Computed values

Task: estimate the HSE06 on r²SCAN geometries result for an O atom (bonded to 3 Ga; 2.79 Å from the defect) (the higher in coupling of 2 such) at an O vacancy with two H 3.4 and 5.8 Å away (charge +2; as one H on metal and a hydroxyl; the missing O was bonded to 2 Ga and 1 Zn; the metals nearest to the vacant site are Ga at 1.7 Å, Ga at 2.0 Å, Zn at 2.2 Å, Ga at 3.3 Å and Zn at 3.4 Å) in amorphous oxide of Ga and Zn in the atomic ratio 2:1 (remark: such values missed their lab check; a learned potential made the glass; includes a lasting rearrangement of the glass).
Answer: ¹⁷O quadrupole coupling C_Q (eQV_zz/h) 6.64 MHz

Task: estimate the DD-RSH-CAM result for a vanadium-for-Al substitution in gallium aluminum antimonide (GaAlSb2) (#115) (an ordered alloy).
Answer: closest vanadium–antimony distance, charge state 0 2.69 Å, vanadium displacement from the lattice site in the 0 charge state 0.05 Å, closest vanadium–antimony distance, charge state -1 2.73 Å and vanadium displacement from the lattice site in the -1 charge state 0.16 Å

Q: What does r²SCAN give for a N-for-O substitution in A-La2O3 (net spin 0 μB at charge +5 and 1 μB at charge +4) (remark: an unsure charge correction; the host also self-traps holes; such energies were too low in their lab check)?
A: The vertical photoionization energy for hole emission from charge state +5 is 1.65 eV.

Task: estimate the PW6B95-D3(BJ)//ωB97X-D3(BJ) result for the gas-phase protolysis NiCp(NO) + N2H4 → Ni(NH2NH)(NO) + CpH (remark: the same calculation in ωB97M-V missed its lab check on transition metals' reaction enthalpies; spin-contaminated).
Answer: ΔrH(298 K) 140.7 kJ mol⁻¹

Q: What does PBEsol ΔSCF on HSE06 geometries give for a Zr atom (bonded to 6 O at 1.94 to 2.64 Å; 2.1 Å from the defect's centre; 4.6 Å into the amorphous ZrO2 from the interface) at an O vacancy (charge +1; spin moment 1 μB; 5.7 Å into the amorphous ZrO2 from the interface) in a stack of amorphous ZrO2 on an amorphous Al2O3 substrate (remark: atoms' shifts narrowly missed their lab check; one small model of the interface)?
A: The Zr 3d core-level shift in the initial-state approximation, relative to the average for atoms inside the amorphous ZrO2 in the absence of the defect is -0.02 eV.

Q: What does HSE06 on r²SCAN geometries give for an H atom (neighbours In at 1.80 Å (which has 4 O), In at 2.12 Å (5 O); nearest O at 2.48 and 2.56 Å) at an O vacancy holding one H (charge +1; as H on metal; the missing O was bonded to 3 In and 1 Zn; nearest metals In at 2.3 Å, In at 2.4 Å, In at 2.4 Å, Zn at 2.7 Å and In at 2.9 Å) in amorphous oxide of In and Zn in the atomic ratio 2:1 (remark: such values missed their lab check, which had only other elements; a learned potential made the glass; the structure isn't a minimum in HSE06; includes a lasting rearrangement of the glass)?
A: The ²H quadrupole coupling C_Q (eQV_zz/h) is 0.045 MHz and the EFG asymmetry parameter η is 0.61.

Task: estimate the GGA-PBEsol result for Cl interstitial migration in hexagonal GeO2 (path: the lowest for long-range travel along one line, charge -1) (remark: a rival form or path lies close; not checked against measurements).
Answer: ΔVm (> 0 if the migration barrier rises under compression) 1.7 Å³, strain derivative of the migration barrier for biaxial strain in the (001) plane (tensile positive) -7 meV/%, (∂Em/∂ε)_min over orientations, uniaxial stress along [100], tension positive -33 meV/% and max. dE_m/dε over orientations (uniaxial stress ∥ [100], tensile ε > 0) 20 meV/%

Q: What does CCSD(T)//ωB97X-D3(BJ) give for the gas-phase dissociative electron attachment e⁻ + CoH(chd) → Co(chd)⁻ + H (chd: 1,3-cyclohexadiene) (remark: not checked against measurements; spin-contaminated; a ground state's spin is unsure)?
A: The thermochemical threshold at 0 K is 2.57 eV.

Q: What does PBEsol ΔSCF on r²SCAN+rVV10 geometries give for a surface Ga atom (bonded to 3 O, and to O of the adsorbate; 1.5 Å below the adsorbate-free surface's top heavy atom) beside the adsorbed product of the step O-Ta(NtBu)(NEt2)2* + H2O → O-Ta(NtBu)(NEt2)(OH)* + HNEt2 (earlier: Ta(NtBu)(NEt2)3 binds at O-H and loses NEt2 as HNEt2) on amorphous InGaZnO4 with 6.9 OH per nm² (coverage 0.86 per nm²) (remark: its lab check passed, but had no case like this; one small patch, and a learned potential made the glass; the surface is metastable, as it has a lower form; the product may have lower forms)?
A: The Ga 2p3/2 binding energy shift relative to the substrate peak is 0.52 eV.

Task: estimate the rev-vdW-DF2 result for a single niobium atom substituted into the titanium lattice 2.2 Å beneath the (0001) face (remark: this method missed its lab check on pure metals; magnetic, but relaxed without spin; reference state: magnetic, but relaxed without spin).
Answer: segregation energy relative to the equivalent site 4.5 Å below the surface (negative if this site is favored) 0.02 eV

Task: estimate the r²SCAN with HSE06 band edges result for a Zn-for-W substitution in tungsten oxide (WO3) (#14) (in the growth that favours it most, with chemical potentials relative to the elements of -2.5 eV for Zn and -5.96 eV for W) (remark: not checked against measurements).
Answer: E_form at the VBM (q = +1) 3.71 eV, E_form at the VBM (q = -1) 6.76 eV and E_form at the VBM (q = -4) 11.92 eV

Q: What does r²SCAN give for an O atom (bonded to 2 Ga and 1 Zn; 3.71 Å from the defect) at an O vacancy holding one H (charge -1; as H on metal; the missing O was bonded to 3 Ga; nearest metals Ga at 1.8 Å, Ga at 1.8 Å, Ga at 1.9 Å, Zn at 3.6 Å and Ga at 3.6 Å) in amorphous Ga-Zn oxide (Ga:Zn = 5:1) (remark: such values missed their lab check; a learned potential made the glass; metals trap two of the electrons)?
A: The ¹⁷O quadrupole coupling C_Q (eQV_zz/h) is 5.11 MHz and the EFG asymmetry parameter η is 0.71.

Task: estimate the PBEsol on HSE06 geometries result for In on a lattice site adjacent to Cr at an interstitial site in diamond cubic Si (charge +1, spin 2, about Cs symmetry, nucleus: Si with 3 Si at 2.34 to 2.36 Å, 1 In at 2.67 Å and 1 Cr at 2.71 Å, 2.71 Å from the atom with the most spin, mean of 2 alike).
Answer: Voronoi spin population of the atom 0.019 electrons

Q: What does r²SCAN give for the recoil ejection of MoF from the surface of F-modified Mo(100) (5.1 F nm⁻² added to the bare surface) (kick along the outward normal to the group MoF as a whole with ligands that it shared with its neighbours, which has 9 Mo-Mo and 1 F-Mo bonds to the surface and whose Mo lies 1.48 Å below the highest atom, 0.79 nm² cell at 0 K) (remark: this method missed its lab check on differences between elements' cohesive energies; r2SCAN probably overstates the slab's magnetism)?
A: The unrelaxed removal energy of neutral MoF (all atoms fixed) is 7.10 eV.

Q: What does r²SCAN+rVV10 give for the reaction PH3(g) + CH3* → PH2* + CH4(g) (exchange with a surface group; the molecule's H atom bonds to the surface group's C atom, and the rest of the molecule stays on the surface) at a surface Ga atom on otherwise clean GaP(110) (a neighbouring P bears H, 1.25 nm² cell)?
A: The TS bond length of the new H-C bond is 1.40 Å, the saddle-point distance R(P···H) of the bond broken in the reaction is 1.78 Å, the saddle-point distance R(Ga···C) of the bond broken in the reaction is 2.17 Å and the lower bound on the imaginary frequency of the transition state is 1189 1/cm.

Q: What does rev-vdW-DF2 give for CH3 adsorbed on Si-terminated tetragonal MoSi2(112) precovered with 6.5 Br per nm² (1.24 nm² cell) (remark: the surface itself rearranges; the layer rearranges into a higher form than its reference, and a lower one may exist; the layer has a lower arrangement that the search missed)?
A: The net Bader charge of the adsorbate is -0.60 e, the adsorption-induced work function change is -0.26 eV and the highest-frequency harmonic mode of the adsorbate is 3046 1/cm.

Task: estimate the r²SCAN+rVV10 on rescaled PBEsol geometries result for a large two-dimensional adatom island on the (110) face of Rh (#225) (unreconstructed, Wulff shape at 0 K from the step along [1-10], the step along [1-12] and the step along [001]) (remark: this method missed its lab check; not converged with the slab's thickness or the k-mesh; run without spin, though a magnetic state lies lower; sensitive to numerical error, as the lowest step costs so little).
Answer: greatest island width divided by narrowest island width 14.88, fraction of the island perimeter made up of steps along [1-10] 92 %, fraction of the island perimeter made up of steps along [1-12] 8 % and fraction of the island perimeter made up of steps along [001] 0.0 %

Q: What does transition-state theory on PBEsol with r²SCAN+rVV10's prefactor give for a single S adatom on the Al(110) surface (remark: the same calculation in r2SCAN+rVV10 missed its lab check on barriers)?
A: The site-to-site jump frequency per path along the second-easiest direction at 25 °C is 280000 s⁻¹, the site-to-site jump frequency per path along the second-easiest direction at 100 °C is 7.2e+06 s⁻¹, the site-to-site jump frequency per path along the second-easiest direction at 250 °C is 2.9e+08 s⁻¹ and the site-to-site jump frequency per path along the second-easiest direction at 400 °C is 2.2e+09 s⁻¹.

Q: What does B2GP-PLYP-D3(BJ)//ωB97X-D3(BJ) give for the gas-phase dissociative ionization e⁻ + NbO(OH)(OiPr)2 → Nb(OH)(OiPr)2 + O⁺ + 2 e⁻ (remark: not checked against measurements; a ground state's spin is unsure)?
A: The thermochemical threshold at 0 K is 21.57 eV.

Task: estimate the r²SCAN result for a Ga atom (with a share of the trapped electrons; neighbours O at 1.89, 1.96, 1.97 and 2.17 Å; nearest metal Ga at 2.78 Å; 1.66 Å from the defect) at an O vacancy (charge 0; the missing O was bonded to 3 Ga; nearest metals Ga at 1.4 Å, Ga at 1.7 Å, Ga at 2.5 Å, Ga at 3.3 Å and Ga at 3.4 Å) in amorphous form of Ga2O3 (remark: not checked against measurements; a learned potential made the glass; with the core hole its sign may differ).
Answer: initial-state ΔBE(Ga 1s) vs. the Ga mean in the defect-free film 0.41 eV and Ga 1s binding energy shift without final-state effects, relative to the same atom in the absence of the defect 0.18 eV

Task: estimate the r²SCAN+rVV10 result for the reaction AlMe3 → AlMe2* + Me* (dissociative adsorption) on bare Cu(100) surface (1.01 nm² cell).
Answer: zero-point vibrational energy (ZPVE) correction to the adsorption energy of the reactant before it reacts 0.01 eV and change in zero-point energy from the separated reactants to the product -0.01 eV

Q: What does HSE06 on r²SCAN geometries give for Si substituting for C at the C-core Lomer edge dislocation in SiC (#216) (Burgers vector 1/2⟨110⟩, line along ⟨110⟩, glide plane (001), core structure: 5/7 ring, one defect per 12.3 Å of line) (remark: the same calculation in r2SCAN missed its lab check in Si; the crystal between the cell's cores is strongly sheared)?
A: The segregation energy to the dislocation with EF at VBM + 0.34 eV, sign chosen so that positive means attraction is 2.32 eV and the segregation energy to the dislocation with EF at VBM + 2.18 eV, sign chosen so that positive means attraction is 2.17 eV.

Q: What does harmonic transition-state theory on optB88-vdW//rev-vdW-DF2 give for the surface reaction Si3H8* → SiH3SiH2SiH2* + H* on the (110) face of CsCl-type RuSi with mixed Ru–Si termination and 6.2 preadsorbed CO per nm² (0.97 nm² cell) (remark: the same calculation in rev-vdW-DF2 missed its lab check on clean surfaces' barriers)?
A: The log10 kb (s⁻¹ per site, unit coverages) at 300 °C is 4.4 and the log10 of the unblocked reaction probability per gas-surface encounter at 300 °C (no blocking by the layer) is -0.8.

Q: What does RPBE give for a single C adatom on the Zn(0001) surface (remark: the same calculation in r2SCAN+rVV10 missed its lab check on barriers; the adatom is partly embedded, or the surface buckles under it)?
A: The Ea for hopping along the fast-diffusion direction is 0.457 eV.